Simulation summary

With the study of adsorption in HSE06+D4 (starting from r2SCAN's structures), we obtain for the (100) surface plane of cubic C4HfTa3 (space group Pm-3m, #221) (remark: on one of two sides that nearly tie) a hydrogen adsorption energy E_ads at the HSE06-D4 level of -0.08 eV. Calculations on the (112) surface plane of tetragonal AgGe3La2Ni4 (space group P-4m2, #115) with the study of adsorption in HSE06+D4 (starting from r2SCAN's structures) yield a hydrogen adsorption energy E_ads at the HSE06-D4 level of -0.59 eV, a CO adsorption energy (HSE06+D4) of -1.71 eV and an E_ads(H) − E_ads(CO) (HSE06+D4) of 1.12 eV. Calculations on the (10-10) surface plane of hexagonal GaHf3N2 (space group P6_3/mmc, #194) with the study of adsorption in HSE06+D4 (starting from r2SCAN's structures) yield a hydrogen adsorption energy E_ads at the HSE06-D4 level of -0.72 eV. With the study of adsorption in HSE06+D4 (starting from r2SCAN's structures), we obtain for the (01-12) surface of MgCd2O3 (space group P-3m1) (remark: at this coverage) a hydrogen adsorption energy E_ads at the HSE06-D4 level of -0.179 eV. Calculations on the (001) surface plane of orthorhombic C2InLiN4 (space group Pbcn, #60) with the study of adsorption in HSE06+D4 (starting from r2SCAN's structures) yield a hydrogen adsorption energy E_ads at the HSE06-D4 level of 0.53 eV. With the study of adsorption in HSE06+D4 (starting from r2SCAN's structures), we obtain for the (110) surface plane of tetragonal As4Nb5 (space group I4/m, #87) a hydrogen adsorption energy E_ads at the HSE06-D4 level of 0.01 eV, a sulfur adsorption energy E_ads at the HSE06-D4 level of -1.31 eV and an E_ads(H) − E_ads(S) (HSE06+D4) of 1.32 eV. With the study of adsorption in HSE06+D4 (starting from r2SCAN+rVV10's structures), we obtain for the (0001) surface plane of tetradymite (Bi2STe2) (space group R-3m, #166) (remark: at this coverage) a hydrogen adsorption energy E_ads at the HSE06-D4 level of 1.41 eV. Calculations on the (20-1) surface plane of monoclinic niobium ditelluride (space group C2/m, #12) with the study of adsorption in HSE06+D4 (starting from r2SCAN+rVV10's structures) yield a hydrogen adsorption energy E_ads at the HSE06-D4 level of 0.16 eV. Calculations on the (113) surface plane of orthorhombic B3NiW3 (space group Cmcm, #63) with the study of adsorption in HSE06+D4 (starting from r2SCAN's structures) yield a hydrogen adsorption energy E_ads at the HSE06-D4 level of -1.029 eV. With the study of adsorption in HSE06+D4 (starting from r2SCAN's structures), we obtain for the (100) surface plane of cubic zirconium monocarbide a hydrogen adsorption energy E_ads at the HSE06-D4 level of -0.80 eV, an OH adsorption energy (HSE06+D4) of 0.213 eV and an E_ads(H) − E_ads(OH) (HSE06+D4) of -1.01 eV. With the study of adsorption in HSE06+D4 (starting from r2SCAN's structures), we obtain for the (101) surface of SrZnO2 (space group Pnma) a hydrogen adsorption energy E_ads at the HSE06-D4 level of 0.369 eV. Calculations on the (001) surface plane of tetragonal barium trisulfide (BaS3) (space group P-42_1m, #113) (slab: large) with the study of adsorption in HSE06+D4 (starting from r2SCAN+rVV10's structures) yield a hydrogen adsorption energy E_ads at the HSE06-D4 level of 0.18 eV. Calculations on the (10-11) surface plane of rhombohedral Ni2PtSi4 (space group R-3m, #166) with the study of adsorption in HSE06+D4 (starting from r2SCAN's structures) yield a hydrogen adsorption energy E_ads at the HSE06-D4 level of -0.72 eV, a CH3 adsorption energy (HSE06+D4) of -0.59 eV and an E_ads(H) − E_ads(CH3) (HSE06+D4) of -0.13 eV. With the study of adsorption in HSE06+D4 (starting from r2SCAN's structures), we obtain for the (011) surface plane of orthorhombic Mn5Ti4V3 (space group Amm2, #38) (remark: on one of two sides that nearly tie) a hydrogen adsorption energy E_ads at the HSE06-D4 level of -1.08 eV, an OH adsorption energy (HSE06+D4) of -2.16 eV and an E_ads(H) − E_ads(OH) (HSE06+D4) of 1.08 eV. Calculations on the (101) surface plane of orthorhombic InPdSr (space group Pnma, #62) with the study of adsorption in HSE06+D4 (starting from r2SCAN's structures) yield a hydrogen adsorption energy E_ads at the HSE06-D4 level of -0.42 eV, a sulfur adsorption energy E_ads at the HSE06-D4 level of -2.21 eV and an E_ads(H) − E_ads(S) (HSE06+D4) of 1.79 eV. With the study of adsorption in HSE06+D4 (starting from r2SCAN's structures), we obtain for the (110) surface plane of Heusler InPd2Sc a hydrogen adsorption energy E_ads at the HSE06-D4 level of -0.58 eV, a sulfur adsorption energy E_ads at the HSE06-D4 level of -2.41 eV and an E_ads(H) − E_ads(S) (HSE06+D4) of 1.83 eV. With the study of adsorption in HSE06+D4 (starting from r2SCAN's structures), we obtain for the (11-20) surface of Ba12SrAu7 (space group R-3) a hydrogen adsorption energy E_ads at the HSE06-D4 level of -0.48 eV, a CO adsorption energy (HSE06+D4) of -1.07 eV and an E_ads(H) − E_ads(CO) (HSE06+D4) of 0.59 eV. Calculations on the (0001) surface of Li2MnO2 (space group P-3m1) with the study of adsorption in HSE06+D4 (starting from r2SCAN's structures) yield a hydrogen adsorption energy E_ads at the HSE06-D4 level of 0.95 eV. With the study of adsorption in HSE06+D4 (starting from r2SCAN's structures), we obtain for the (130) surface plane of orthorhombic GaHf2NZr (space group Cmcm, #63) a hydrogen adsorption energy E_ads at the HSE06-D4 level of -1.40 eV. With the study of adsorption in HSE06+D4 (starting from r2SCAN+rVV10's structures), we obtain for the (10-1) surface plane of monoclinic BiS6Y3 (space group P2_1/m, #11) (remark: at this coverage) a hydrogen adsorption energy E_ads at the HSE06-D4 level of 0.59 eV. With the study of adsorption in HSE06+D4 (starting from r2SCAN's structures), we obtain for the (111) surface of Li2NiGa (space group F-43m) a hydrogen adsorption energy E_ads at the HSE06-D4 level of -0.66 eV, a sulfur adsorption energy E_ads at the HSE06-D4 level of -2.27 eV and an E_ads(H) − E_ads(S) (HSE06+D4) of 1.61 eV. Calculations on the (001) surface plane of tetragonal As2CuGa3Se2 (space group P-4m2, #115) with the study of adsorption in HSE06+D4 (starting from r2SCAN's structures) yield a hydrogen adsorption energy E_ads at the HSE06-D4 level of 1.40 eV. Calculations on the (101) surface plane of triclinic P2S7 (space group P-1, #2) with the study of adsorption in HSE06+D4 (starting from r2SCAN+rVV10's structures) yield a hydrogen adsorption energy E_ads at the HSE06-D4 level of 0.87 eV. Calculations on the (010) surface of LaP2 (space group Cc) with the study of adsorption in HSE06+D4 (starting from r2SCAN's structures) (remark: at this coverage) yield a hydrogen adsorption energy E_ads at the HSE06-D4 level of -0.20 eV.